Simulation summary

[r²SCAN-D4/SMD//B3LYP-D4] oxidation of the Ga–As bond in the GaAs cluster model GaCl2(H2O)-AsH2 by Br2 in aqueous solution, reactants plus 3 explicit H2O, etchant conc. 1 M, multistep oxidative route (remark: this method missed its lab check; in ωB97M-V/SMD it lies below a neighboring minimum, so is no barrier from that side; includes the metal's uptake of water; the metal may hold too few waters): free energy of the fifth transition state (hydrogen transfer) with respect to the isolated reactants at 25 °C = -133.7 kJ/mol